Computed values

| Crystal | Space group | System | Functional | Remark | Result |
|---|---|---|---|---|---|
| amorphous InGaZnO4 | - | Ga atom (neighbours O at 1.90, 1.94, 2.02 and 2.15 Å; H at 1.56 Å; nearest metal Ga at 2.95 Å; 1.56 Å from the defect) at an O vacancy holding one H (charge -1; as H on metal; the missing O was bonded to 2 Ga and 1 Zn; nearest metals Ga at 1.9 Å, Zn at 2.5 Å, Ga at 2.9 Å, Ga at 3.1 Å and In at 3.6 Å) | r2SCAN meta-GGA | not checked against measurements; a learned potential made the glass; metals trap two of the electrons, and in HSE06 such forms are almost never as stable as charge +1; includes a lasting rearrangement of the glass; without the cell's charged background, about 0.2 eV higher per unit of positive charge; with the core hole its sign may differ | Ga 1s BE shift (initial state only) vs. mean Ga BE of the defect-free film -0.07 eV; initial-state contribution to the Ga 1s binding energy shift, referenced to the same atom with no defect present 0.04 eV |
| gas-phase reaction SiMe(OMe)3 + NH3 → Si(NH2)(OMe)3 + CH4 | - | - | CCSD(T)//PBE0-D3(BJ) | - | ΔH_rxn at 298 K -66.6 kJ mol⁻¹ |
| α-cristobalite SiO2(101) with an F coverage of 4.9 nm⁻² | - | ligand transfer F* + BBr3 → Br* + BFBr2, which hands Br to a top Si atom (originally bonded to 3 O and 1 F), A = 1.63 nm² per surface cell | r2SCAN+rVV10 | not checked against measurements | initial-state adsorption energy E_ads (negative values indicate binding) -0.38 eV; reaction energy from the separated reactants to the separated products -0.08 eV; reaction energy before product desorption, relative to the separated reactants -0.45 eV; E_des of the gaseous product 0.37 eV |
| amorphous HfO2 and amorphous SiO2 between TiN(001) electrodes with 1.7 more O per nm² | - | Ti atom (bonded to 5 N at 2.08 to 2.15 Å and 1 O at 2.14 Å; bonded to the added O; 2.1 Å into the electrode from the electrode's outer plane against the amorphous SiO2) at O on N's site (4.2 Å into the electrode from the electrode's outer plane against the amorphous HfO2) in a stack | LAK ΔSCF on r2SCAN geometries | atoms' shifts narrowly missed their lab check; one small model of the interface | Ti 2p3/2 CEBE (zero at E_F, scale calibrated to one measured line) 454.87 eV; Ti 2p XPS peak shift on the binding-energy scale, measured from the mean position inside the defect-free electrode -0.13 eV |
| H-passivated Si0.75Ge0.25(001)-2×1, except at the reaction site, pseudomorphic to Si with −1.0% in-plane strain | - | reaction B2H6(g) → BH3* + BH3(g) (dissociative adsorption) at the two atoms of one dimer (bare Ge and bare Ge), lateral cell area of 2.36 nm² | HSE06-D3(BJ)//r2SCAN+rVV10 with a ωB97M-V cluster correction | not checked against measurements; one random arrangement of the alloy | binding energy before reaction (negative if bound) -0.35 eV; reaction energy from separated reactants to separated products 0.45 eV |
| amorphous Al2O3 with 7.2 OH per nm² | - | reaction O-H* + Si(nBu)(OH)3 → O-Si(nBu)(OH)2* + H2O (Si(nBu)(OH)3 = butyltrihydroxysilane), 1.11 nm² cell | rev-vdW-DF2//r2SCAN+rVV10 | r2SCAN+rVV10 missed its lab check on barriers; a lower path may exist; one patch of a glass that a learned potential made; the saddle covers only part of the step; the slab has a lower form | ΔE‡ (from the adsorbed state) 1.22 eV; transition-state energy relative to the separated reactants -0.64 eV |
| amorphous SiO2 capped with amorphous HfO2 | - | Hf atom (bonded to 6 O at 1.92 to 2.58 Å; 2.2 Å from the defect's centre; 4.7 Å into the amorphous HfO2 from the interface) at an O vacancy (charge +2; 5.5 Å into the amorphous HfO2 from the interface) in a stack | HSE06 hybrid DFT | one small model of the interface | IAO partial charge on Hf in the ground state 1.55 e |
| amorphous phase of In-Ga-Zn-O with 1:2:1 cation stoichiometry | - | O atom (neighbours Ga at 1.90 Å (which has 4 O), Zn at 1.90 Å (4 O), In at 2.10 Å (6 O), In at 2.47 Å (6 O)), defect-free, melt-quenched sample 3, broadened by 1 eV, energy scale aligned to the experimental peak of ZnO | r2SCAN with a full core hole | such values missed their lab check; a learned potential made the glass | photon energy at which the O K-edge absorption cross section first reaches 0.25 Mb 532.32 eV; centre of gravity of the oxygen K-edge X-ray absorption spectrum over 528–548 eV 538.73 eV; oxygen K-edge absorption peak energy (1st of 2 peaks) 534.1 eV; absorption peak position E_peak at the O K edge (peak 2 of 2) 539.6 eV |
| aqueous Si–N bond cleavage in Si(NHSiH3)2(OH)-NHSiH3 (Si3N4 cluster model) by H2O with the assistance of H3PO4 | - | 3 extra explicit H2O, [etchant] = 1 M, associative pathway | B3LYP-D4/C-PCM | this method missed its lab check; ωB97M-V's Si-N barriers are far below those from measured etch rates | free energy difference at 25 °C between the two points that fix the ωB97M-V barrier (upper minus lower) 54.8 kJ mol⁻¹ |
| electron-attachment-induced cleavage of vapor-phase WOCl3 into neutral WCl3 and the atomic oxygen anion | - | - | r2SCAN-D4//ωB97X-D3(BJ) | not checked against measurements | thermochemical reaction threshold ΔE(0 K) 5.75 eV |
| 3C-SiC (F-43m) with Sb on 3.12% of the C sites (1.5×10²¹ cm⁻³) | - | periodic array of neutral dopants, at the undoped r2SCAN lattice, no spin-orbit coupling | LAK on r2SCAN geometries | not checked against measurements | change in energy with doping of the lowest level arising from valence band edge splitting -0.469 eV; share of the valence-band-edge spectral weight in the lowest split level 44 %; dopant-induced energy shift of the second-lowest-lying state split from the valence-band edge 0.440 eV; spectral weight (SW) of the second lowest of the levels split from the top of the valence band 52 % |
| zirconium mononitride (ZrN) | Fm-3m | vacancy-mediated Cu diffusion, substitutional on the Zr site, paired with V_Zr | RPBE on r2SCAN geometries | not checked against measurements | vacancy–solute binding energy, positive for attraction 0.25 eV |
| amorphous Ta2O5 with 4.7 OH/nm² | - | reaction [C6H6N]* + Ru(tmm)(CO)3 → [C6H6N]Ru(tmm)(CO)2* + CO (Ru(tmm)(CO)3 = tricarbonyl(trimethylenemethane)ruthenium) at a full inhibitor layer of aniline (bound by aniline + OH* → C6H6N* + H2O; 3.9 per nm²), less one molecule per cell,, at a gas pressure of 10 Pa, in a 1.27 nm² simulation cell | transition-state theory on optB88-vdW//r2SCAN+rVV10 | not checked against measurements; from a constrained structure, not a true saddle; one patch of a glass that a learned potential made; the slab has a lower form; with estimated vibrations | log10 of the first-order rate constant for reaction of the adsorbed species, in s⁻¹, at 250 °C -9.9 |
| gaseous Si2H5 | - | name: disilanyl radical | ωB97M-V without VV10//ωB97X-D3(BJ) | - | permanent dipole moment 0.06 D |
| two-atom system of uncharged Cl and Zr in free space | - | lowest electronic state found, relative to the separated-atom limit | scalar-relativistic MP2 | not checked against measurements | interaction potential at an internuclear distance of 1.4 Å 20.69 eV; interaction potential at an internuclear distance of 1.5 Å 11.82 eV; interaction potential at an internuclear distance of 1.6 Å 5.862 eV |
| W(110) (clean surface) | - | O atom (bonded to 3 W of the surface) of reacted CO2 (split into CO (on W) and O (on W)), at a coverage of 0.88/nm² | r2SCAN ΔSCF on r2SCAN+rVV10 geometries | not checked against measurements; other products may be lower | ΔE_B(O 1s) relative to C-bonded O in CO2 gas with the surface's pre-adsorption work function added -5.95 eV; initial-state contribution to the O 1s core-level shift relative to O bonded to C in gas-phase CO2, with the work function of the adsorbate-free surface added -0.64 eV; final-state relaxation contribution to the O 1s chemical shift from oxygen bonded to carbon in the free CO2 molecule, vacuum-referenced by adding the adsorbate-free surface's work function -5.31 eV |
| Sc(acac)3 adsorbed on Sc/Si-terminated ScSi(010) (axes c < a < b) | - | acac: acetylacetonate | detailed balance with unit sticking on rev-vdW-DF2 | this method missed its lab check on binding energies; the program warned about an electronic state | log10 of the rate constant for desorption in s⁻¹ at 200 °C -36.0; log10 of the rate constant for desorption in s⁻¹ at 300 °C -25.8; log10 of the rate constant for desorption in s⁻¹ at 400 °C -18.7 |
| silicon-I | - | substitutional Au impurity neighboring F in an interstitial position, q = 0, point group C1 | r2SCAN meta-GGA | the ground state's spin is unsure; further local modes may be missing | F-Si bond distance at the defect in the 64-site cell with one k-point 1.620 Å; total spin magnetic moment 2 μ_B |
| amorphous indium-zinc oxide (1:2 In:Zn) | - | O atom (of those within 4 Å) whose 1s level changes most at an O vacancy holding one H (charge +1) | r2SCAN meta-GGA | such values missed their lab check; a learned potential made the glass; some sites include a lasting rearrangement of the glass | ¹⁷O C_Q magnitude (mean of 6 sites) 4.08 MHz; lowest absolute value of C_Q(¹⁷O) across 6 sites 2.01 MHz; maximum absolute nuclear quadrupole coupling constant C_Q of oxygen-17 among 6 sites 5.63 MHz; site-to-site variation in the absolute ¹⁷O quadrupole coupling constant C_Q (1σ, 6 sites) 1.65 MHz |
| clean monoclinic HfO2(-111) surface | - | Mo atom (bonded to 2 O and 2 Cl, and to 2 O of the surface) of intact adsorbed MoO2Cl2, at a coverage of 0.76/nm² | r2SCAN+rVV10 | - | shortest Mo–O bond length 1.67 Å; max. Mo-O bond distance 1.77 Å; shortest Mo–Cl bond length 2.49 Å; max. Mo-Cl bond distance 2.53 Å; shortest Mo–O bond length to the surface 1.86 Å; longest Mo–O bond length to the surface 2.41 Å |
| ferroelectric lithium tantalate | R3c | Ti-for-Li substitution | HSE06 hybrid DFT | less sure for a partly filled d or f shell; a charge may not be stable; the host's gap is unsure; this method missed its lab check | donor level (+/0) above E_v 5.12 eV; donor level (+/0) below E_c 0.37 eV; acceptor level (0/-) above E_v 5.28 eV; acceptor level (0/-) below E_c 0.21 eV |
| O at the Σ7 (321)[-111] symmetric tilt grain boundary in fcc Cu | - | 1.05 solute atoms per nm² | GGA-PBEsol | the same calculation in r2SCAN missed its lab check | minimum segregation energy over all sites, relative to the most stable bulk Cu site (negative if bound) -0.96 eV |
| nickel disilicide (NiSi2) | - | open step edge parallel to [11-2] between (111) terraces, fluorite structure, unreconstructed, Si-Ni-Si trilayer-terminated terraces, single-layer step, vicinal (021) surface, terrace width 3.8 Å, most stable edge termination in PBEsol at mid-range chemical potentials, lowest-coordinated atom 6-fold Si, 1 excess Si per period relative to bulk and terraces, averaged over the 8-fold coordinated Si atoms (cutoff 2.80 Å) | GGA-PBEsol | - | displacement u_⊥ from the bulk lattice site (normal to the vicinal plane, positive outwards) 0.17 Å; mean signed deviation of bond lengths from their bulk values 2.0 % |
| bare Rh(111) | - | S atom (in C4H4S; bonded to C, and to 2 Rh of the surface) of reacted thiophene (rearranged), coverage 1.01 per nm² | RPBE ΔSCF on r2SCAN+rVV10 geometries | its lab check passed, but had no case like this; other products may be lower | sulfur 2p3/2 electron binding energy below the Fermi level after calibration against a single experimental peak 162.44 eV |